First-principles data

Compound  System  Theory  Remark  Result
amorphous 1:1:4 indium-gallium-zinc oxide  Zn atom (bonded to 4 O at 1.92 to 2.08 Å), defect-free, quenched sample 6  r2SCAN  such values missed their lab check; a learned potential made the glass  QCC C_Q for Zn-67 20.8 MHz; quadrupole asymmetry parameter η 0.77
amorphous ternary oxide containing indium and zinc in a mole ratio of 1 to 5  Zn atom (bonded to 5 O at 1.95 to 2.49 Å), defect-free, quenched sample 6  r2SCAN  such values missed their lab check; a learned potential made the glass; the sign means little, as η is near 1  QCC C_Q for Zn-67 16.5 MHz; quadrupole asymmetry parameter η 0.92
amorphous ternary oxide containing gallium and zinc in a mole ratio of 2 to 1  Zn atom (bonded to 4 O; to 5 O without the defect; 3.17 Å from the defect) at interstitial H (charge +1; as a hydroxyl; nearest metals Zn at 2.4 Å, Ga at 2.4 Å, Ga at 2.5 Å, Zn at 2.6 Å and Ga at 2.7 Å)  LAK on r2SCAN geometries  such values missed their lab check; a learned potential made the glass  QCC C_Q for Zn-67 20.8 MHz
amorphous ternary oxide containing gallium and zinc in a mole ratio of 1 to 2  Zn atom (bonded to 4 O; 3.34 Å from the defect) at an O vacancy (charge 0; the missing O was bonded to 1 Ga and 2 Zn; nearest metals Zn at 1.6 Å, Zn at 1.6 Å, Ga at 1.6 Å, Zn at 3.3 Å and Zn at 3.4 Å)  HSE06 on r2SCAN geometries  such values missed their lab check; a learned potential made the glass  QCC C_Q for Zn-67 15.9 MHz
amorphous ternary oxide containing gallium and zinc in a mole ratio of 1 to 5  Zn atom (bonded to 4 O; 3.01 Å from the defect) at an O vacancy holding one H (charge +1; as H on metal; the missing O was bonded to 2 Ga and 1 Zn; nearest metals Ga at 1.9 Å, Ga at 2.0 Å, Zn at 2.6 Å, Zn at 3.0 Å and Zn at 3.4 Å)  HSE06 on r2SCAN geometries  such values missed their lab check; a learned potential made the glass; the sign means little, as η is near 1  QCC C_Q for Zn-67 -9.6 MHz
amorphous InGaZnO4 (cooled at 3 K/ps)  Zn atom (bonded to 4 O; 3.89 Å from the defect) at interstitial H (charge +1; as a hydroxyl; nearest metals Ga at 2.5 Å, In at 2.7 Å, Ga at 2.9 Å, In at 3.1 Å and Zn at 3.1 Å)  r2SCAN  such values missed their lab check; a learned potential made the glass  QCC C_Q for Zn-67 13.4 MHz; quadrupole asymmetry parameter η 0.71
amorphous In-Zn oxide (In:Zn = 1:2)  Zn atom (bonded to 4 O at 1.93 to 2.09 Å) (the higher in coupling of 2 such), defect-free, quenched sample 4  HSE06 on r2SCAN geometries  such values missed their lab check; a learned potential made the glass  QCC C_Q for Zn-67 24.7 MHz
amorphous 2:1:1 indium-gallium-zinc oxide  Zn atom (bonded to 4 O; 3.74 Å from the defect) at an O vacancy with one H 3.1 Å away (charge -1; as H on metal; the missing O was bonded to 1 Ga and 2 Zn; the metals nearest to the vacant site are Zn at 1.6 Å, Ga at 1.6 Å, Zn at 2.2 Å, Zn at 2.6 Å and In at 3.3 Å)  LAK on r2SCAN geometries  such values missed their lab check; a learned potential made the glass; the structure isn't a minimum in HSE06; it may ionize in a larger cell; metals trap two of the electrons, and in HSE06 such forms are almost never as stable as charge +1  QCC C_Q for Zn-67 21.6 MHz
amorphous 1:1:2 indium-gallium-zinc oxide  Zn atom (bonded to 4 O; 3.80 Å from the defect) at an O vacancy holding one H (charge -1; as H on metal; the missing O was bonded to 2 Ga and 1 Zn; nearest metals Ga at 1.5 Å, Ga at 1.7 Å, Zn at 2.1 Å, Zn at 3.2 Å and Zn at 3.4 Å)  LAK on r2SCAN geometries  such values missed their lab check; a learned potential made the glass; metals trap two of the electrons, and in HSE06 such forms are almost never as stable as charge +1  QCC C_Q for Zn-67 -36.5 MHz
amorphous 5:1:6 indium-gallium-zinc oxide  Zn atom (bonded to 4 O; 3.44 Å from the defect) at an O vacancy with one H 2.4 Å away (charge -1; as H on metal; the missing O was bonded to 1 In and 2 Zn; the metals nearest to the vacant site are Zn at 1.5 Å, Zn at 1.6 Å, In at 2.4 Å, Zn at 2.8 Å and Zn at 2.9 Å)  LAK on r2SCAN geometries  such values missed their lab check; a learned potential made the glass; it may ionize in a larger cell; metals trap two of the electrons, and in HSE06 such forms are almost never as stable as charge +1  QCC C_Q for Zn-67 26.9 MHz
amorphous 1:2:1 indium-gallium-zinc oxide  Zn atom (bonded to 5 O; to 4 O without the defect; 2.57 Å from the defect) at interstitial H (charge -1; as a hydroxyl; nearest metals Zn at 2.3 Å, Zn at 2.4 Å, Zn at 2.6 Å, Ga at 2.8 Å and Ga at 3.5 Å)  LAK on r2SCAN geometries  such values missed their lab check; a learned potential made the glass; metals trap two of the electrons, and in HSE06 such forms are almost never as stable as charge +1; includes a lasting rearrangement of the glass  QCC C_Q for Zn-67 -20.6 MHz
amorphous Ga-Zn oxide (Ga:Zn = 1:1)  Zn atom (bonded to 4 O; 3.97 Å from the defect) at interstitial H (charge +1; as a hydroxyl; nearest metals Ga at 2.4 Å, Zn at 2.6 Å, Ga at 3.2 Å, Zn at 3.4 Å and Zn at 3.6 Å)  r2SCAN  such values missed their lab check; a learned potential made the glass; includes a lasting rearrangement of the glass  QCC C_Q for Zn-67 21.1 MHz; quadrupole asymmetry parameter η 0.39
amorphous 1:3:6 indium-gallium-zinc oxide  Zn atom (neighbours O at 1.95, 2.11 and 2.23 Å; H at 1.73 Å; nearest metal Zn at 2.67 Å; 1.66 Å from the defect) at an O vacancy with one H 2.3 Å away (charge -1; as H on metal; the missing O was bonded to 1 Ga and 3 Zn; the metals nearest to the vacant site are Ga at 1.5 Å, Zn at 1.7 Å, Zn at 1.7 Å, Zn at 2.6 Å and In at 3.4 Å)  HSE06 on r2SCAN geometries  such values missed their lab check; a learned potential made the glass; metals trap two of the electrons, and in HSE06 such forms are almost never as stable as charge +1  QCC C_Q for Zn-67 -8.7 MHz; quadrupole asymmetry parameter η 0.69
amorphous ternary oxide containing indium and zinc in a mole ratio of 1 to 3  Zn atom (neighbours O at 1.92, 2.02 and 2.03 Å; H at 1.64 Å; nearest metal Zn at 2.74 Å; 1.64 Å from the defect) at interstitial H (charge -1; as H on metal; nearest metals Zn at 1.6 Å, Zn at 1.7 Å, Zn at 2.7 Å, In at 2.9 Å and Zn at 3.2 Å)  LAK on r2SCAN geometries  such values missed their lab check; a learned potential made the glass; usually not the lowest form at this charge; includes a lasting rearrangement of the glass  QCC C_Q for Zn-67 23.2 MHz; quadrupole asymmetry parameter η 0.62
amorphous In-Ga-Zn oxide (In:Ga:Zn = 2:1:3)  Zn atom (bonded to 4 O; 3.88 Å from the defect) at an O vacancy (charge 0; the missing O was bonded to 1 Ga and 2 Zn; nearest metals Ga at 1.4 Å, Zn at 1.5 Å, Zn at 2.1 Å, Zn at 3.1 Å and In at 3.5 Å)  LAK on r2SCAN geometries  such values missed their lab check; a learned potential made the glass  QCC C_Q for Zn-67 14.0 MHz
amorphous In-Ga-Zn oxide (In:Ga:Zn = 2:1:2)  Zn atom (bonded to 4 O; 3.10 Å from the defect) at interstitial H (charge -1; as H on metal; nearest metals Ga at 1.7 Å, In at 1.8 Å, Zn at 3.0 Å, In at 3.0 Å and Zn at 3.1 Å)  r2SCAN  such values missed their lab check; a learned potential made the glass; usually not the lowest form at this charge; includes a lasting rearrangement of the glass  QCC C_Q for Zn-67 20.9 MHz; quadrupole asymmetry parameter η 0.49
amorphous In-Zn oxide (In:Zn = 2:1)  Zn atom (bonded to 4 O; 3.36 Å from the defect) at an O vacancy (charge +2; the missing O was bonded to 2 In and 1 Zn; nearest metals In at 2.1 Å, Zn at 2.4 Å, In at 3.0 Å, Zn at 3.0 Å and In at 3.2 Å)  HSE06 on r2SCAN geometries  such values missed their lab check; a learned potential made the glass; includes a lasting rearrangement of the glass  QCC C_Q for Zn-67 -32.8 MHz
amorphous ternary oxide containing indium and zinc in a mole ratio of 1 to 1  Zn atom (bonded to 4 O; 2.60 Å from the defect) at an O vacancy with one H 4.2 Å away (charge +1; as H on metal; the missing O was bonded to 3 In and 1 Zn; the metals nearest to the vacant site are In at 2.0 Å, In at 2.3 Å, In at 2.5 Å, Zn at 2.6 Å and Zn at 2.6 Å)  LAK on r2SCAN geometries  such values missed their lab check; a learned potential made the glass; the sign means little, as η is near 1  QCC C_Q for Zn-67 -18.5 MHz
amorphous 3:1:1 indium-gallium-zinc oxide  Zn atom (bonded to 5 O; 3.92 Å from the defect) at an O vacancy with one H 2.1 Å away (charge -1; as H on metal; the missing O was bonded to 1 In and 3 Zn; the metals nearest to the vacant site are Zn at 1.6 Å, Zn at 1.9 Å, In at 2.0 Å, Zn at 2.7 Å and Zn at 3.3 Å)  r2SCAN  such values missed their lab check; a learned potential made the glass; it may ionize in a larger cell; metals trap two of the electrons, and in HSE06 such forms are almost never as stable as charge +1; the sign means little, as η is near 1  QCC C_Q for Zn-67 -6.8 MHz; quadrupole asymmetry parameter η 0.93